With CHGNet 0.3.0 (machine-learned potential), we obtain for SnNiCu₂ (space group P4/mmm) (uniaxial strain ∥ [110]: -3%) a lowest Γ-point phonon frequency excluding acoustic modes (imaginary reported as negative) of 60.20 cm⁻¹.
With rVV10, we obtain for CuNi₂Te₆ (space group C2/m) a lowest Γ-point phonon frequency excluding acoustic modes (imaginary reported as negative) of 40.83 cm⁻¹.
With MACE-MPA-0 (machine-learned potential), we obtain for Ga₃Ni₁₂Co (space group P4/mmm) a lowest Γ-point phonon frequency excluding acoustic modes (imaginary reported as negative) of 76.64 cm⁻¹.
With r²SCAN, we obtain for HgNiC₆N₆ (space group Fm3̄m) a lowest Γ-point phonon frequency excluding acoustic modes (imaginary reported as negative) of 25.19 cm⁻¹.
Calculations on Mg2Cd2ZnS5 (space group Cm) with MACE-MPA-0 (machine-learned potential) yield a lowest Γ-point phonon frequency excluding acoustic modes (imaginary reported as negative) of 46.14 cm⁻¹.
Calculations on K₂RbFrCl₄ (space group P2/m) with GGA-PBEsol yield a lowest Γ-point phonon frequency excluding acoustic modes (imaginary reported as negative) of 37.15 cm⁻¹, a mean electronic dielectric constant ε_∞ of 2.473, an absorption edge at α = 10 μm⁻¹ of 5.729 eV, a R(589 nm) of 6.510 %, a real part of the complex refractive index at 589 nm of 1.685 and a 589 nm extinction coefficient of 0.000.
With MACE-MPA-0 (machine-learned potential), we obtain for Cu₃Zr₅ (space group P4/mmm) a lowest Γ-point phonon frequency excluding acoustic modes (imaginary reported as negative) of 60.60 cm⁻¹.
With MACE-MPA-0 (machine-learned potential), we obtain for Sr₂As₂O₂Se₃ (space group C2/m) a lowest Γ-point phonon frequency excluding acoustic modes (imaginary reported as negative) of -80.57 cm⁻¹.
Calculations on Rh₂TaMg (space group P4/mmm) with GGA-PBEsol yield a lowest Γ-point phonon frequency excluding acoustic modes (imaginary reported as negative) of 110.9 cm⁻¹, a R(589 nm) of 51.77 %, a real part of the complex refractive index at 589 nm of 3.182, a 589 nm extinction coefficient of 2.983, a real part of the complex refractive index at 193 nm of 1.342 and a 193 nm extinction coefficient of 2.496.
Calculations on Co₂TiB₄ (space group Immm) with PET-OMat-S (machine-learned potential) yield a lowest Γ-point phonon frequency excluding acoustic modes (imaginary reported as negative) of 204.6 cm⁻¹.
Calculations on AlCoMg₂ (space group P6₃/mmc) with SevenNet-l3i5 (machine-learned potential) yield a lowest Γ-point phonon frequency excluding acoustic modes (imaginary reported as negative) of 96.87 cm⁻¹.
Calculations on MnFe2In (space group P4/mmm) with DFT-LDA yield a lowest Γ-point phonon frequency excluding acoustic modes (imaginary reported as negative) of 132.3 cm⁻¹.
Calculations on Pt₂PdSb₂ (space group R3̄m) with SevenNet-0 (machine-learned potential) yield a lowest Γ-point phonon frequency excluding acoustic modes (imaginary reported as negative) of 55.75 cm⁻¹.
With MACE-MPA-0 (machine-learned potential), we obtain for Hf₄Sr₃BaO₁₂ (space group Amm2) a lowest Γ-point phonon frequency excluding acoustic modes (imaginary reported as negative) of -27.24 cm⁻¹.
With SevenNet-l3i5 (machine-learned potential), we obtain for BiSr₂CsO₅ (space group Immm) a lowest Γ-point phonon frequency excluding acoustic modes (imaginary reported as negative) of 58.80 cm⁻¹.
Calculations on Cu₄RuTa (space group F4̄3m) with SevenNet-l3i5 (machine-learned potential) yield a lowest Γ-point phonon frequency excluding acoustic modes (imaginary reported as negative) of 80.87 cm⁻¹.
With MACE-MPA-0 (machine-learned potential), we obtain for NiFe₅Mn₂ (space group P4mm) a lowest Γ-point phonon frequency excluding acoustic modes (imaginary reported as negative) of 100.6 cm⁻¹.
Calculations on NpCuAsO (space group P4/nmm) with MACE-MPA-0 (machine-learned potential) yield a lowest Γ-point phonon frequency excluding acoustic modes (imaginary reported as negative) of 71.23 cm⁻¹.
With GGA-PBEsol, we obtain for V2PdCu (space group P4/mmm) a lowest Γ-point phonon frequency excluding acoustic modes (imaginary reported as negative) of 130.4 cm⁻¹.
Calculations on tetrafluorobenzene (space group P2₁/c) (pressure: 6 GPa) with r2SCAN+D3(BJ) yield a lowest Γ-point phonon frequency excluding acoustic modes (imaginary reported as negative) of 65.96 cm⁻¹.
Calculations on CuLaGe (space group P6̄m2) (+0.75% isotropic strain within the (0001) plane) with HSE yield a lowest Γ-point phonon frequency excluding acoustic modes (imaginary reported as negative) of 95.46 cm⁻¹.
With GGA-PBEsol, we obtain for SnNiPd₂ (space group P4/nmm) a lowest Γ-point phonon frequency excluding acoustic modes (imaginary reported as negative) of 89.69 cm⁻¹.
With MACE-MPA-0 (machine-learned potential), we obtain for GaNaGeO₄ (space group I4̄) a lowest Γ-point phonon frequency excluding acoustic modes (imaginary reported as negative) of 118.0 cm⁻¹.
Calculations on Ir₃FeNb₄ (space group I4/mmm) with GGA-PBEsol yield a lowest Γ-point phonon frequency excluding acoustic modes (imaginary reported as negative) of 91.92 cm⁻¹.